Calculated properties

With HSE06 + Boltzmann transport with a constant mean free path, we obtain for BaIr2B2 (I4/mmm) (r2SCAN structure) (remark: the same calculation in r2SCAN missed its lab check) an apparent carrier density from the size of the mean Hall coefficient at 295 K of 1.59 ×10²² cm⁻³ and a Hall mobility at 295 K per nm of mean free path of 1.21 cm²/(V s).

With HSE06 + Boltzmann transport with a constant mean free path, we obtain for CaPtSn (Pnma) (r2SCAN structure, axes b < a < c) (remark: the same calculation in r2SCAN missed its lab check; the mean Hall coefficient's sign depends on the scattering that is assumed) an apparent carrier density from the size of the mean Hall coefficient at 295 K of 3.10 ×10²² cm⁻³ and a Hall mobility at 295 K per nm of mean free path of 0.970 cm²/(V s).

Calculations on rock-salt LuS (Fm-3m) (r2SCAN structure) with PBEsol + Boltzmann transport with a constant mean free path (remark: the same calculation in r2SCAN missed its lab check) yield an apparent carrier density from the size of the mean Hall coefficient at 295 K of 3.40 ×10²² cm⁻³ and a Hall mobility at 295 K per nm of mean free path of 1.96 cm²/(V s).

With HSE06 + Boltzmann transport with a constant mean free path, we obtain for ScPtIn (P-62m) (r2SCAN structure) (remark: the same calculation in r2SCAN missed its lab check; so anisotropic that a polycrystal's value can lie far from the mean) an apparent carrier density from the size of the mean Hall coefficient at 295 K of 1.80 ×10²² cm⁻³ and a Hall mobility at 295 K per nm of mean free path of 2.35 cm²/(V s).

Calculations on Ni3Sb (Pmmn) (r2SCAN structure, axes a < c < b) with LAK + Boltzmann transport with a constant mean free path (remark: the same calculation in r2SCAN missed its lab check) yield an apparent carrier density from the size of the mean Hall coefficient at 295 K of 32.8 ×10²² cm⁻³ and a Hall mobility at 295 K per nm of mean free path of 0.222 cm²/(V s).

Calculations on Hf3Ge2 (P4/mbm) (r2SCAN structure) with r²SCAN + Boltzmann transport with a constant mean free path (remark: this method missed its lab check) yield an apparent carrier density from the size of the mean Hall coefficient at 295 K of 3.74 ×10²² cm⁻³ and a Hall mobility at 295 K per nm of mean free path of 1.04 cm²/(V s).

Calculations on Ta (Im-3m) (r2SCAN structure) with r²SCAN + Boltzmann transport with a constant mean free path (remark: this method missed its lab check) yield an apparent carrier density from the size of the mean Hall coefficient at 295 K of 6.65 ×10²² cm⁻³ and a Hall mobility at 295 K per nm of mean free path of 2.17 cm²/(V s).

With PBEsol + Boltzmann transport with a constant mean free path, we obtain for La7Ni16 (I-42m) (r2SCAN structure) (remark: the same calculation in r2SCAN missed its lab check) an apparent carrier density from the size of the mean Hall coefficient at 295 K of 2.31 ×10²² cm⁻³ and a Hall mobility at 295 K per nm of mean free path of 0.828 cm²/(V s).

Calculations on Lu4NiGa12 (Im-3m) (r2SCAN structure) with HSE06 + Boltzmann transport with a constant mean free path (remark: the same calculation in r2SCAN missed its lab check; the mean Hall coefficient's sign depends on the scattering that is assumed) yield an apparent carrier density from the size of the mean Hall coefficient at 295 K of 13.4 ×10²² cm⁻³ and a Hall mobility at 295 K per nm of mean free path of 0.142 cm²/(V s).

Calculations on ScAlGe (Cmcm) (r2SCAN structure, axes a < c < b) with HSE06 + Boltzmann transport with a constant mean free path (remark: the same calculation in r2SCAN missed its lab check) yield an apparent carrier density from the size of the mean Hall coefficient at 295 K of 1.76 ×10²² cm⁻³ and a Hall mobility at 295 K per nm of mean free path of 1.81 cm²/(V s).

Calculations on Zr5Sb3Se (P63/mcm) (r2SCAN structure) with HSE06 + Boltzmann transport with a constant mean free path (remark: the same calculation in r2SCAN missed its lab check) yield an apparent carrier density from the size of the mean Hall coefficient at 295 K of 3.08 ×10²² cm⁻³ and a Hall mobility at 295 K per nm of mean free path of 0.969 cm²/(V s).

With r²SCAN + Boltzmann transport with a constant mean free path, we obtain for TiReSi (P-62m) (r2SCAN structure) (remark: this method missed its lab check; so anisotropic that a polycrystal's value can lie far from the mean) an apparent carrier density from the size of the mean Hall coefficient at 295 K of 0.377 ×10²² cm⁻³ and a Hall mobility at 295 K per nm of mean free path of 4.63 cm²/(V s).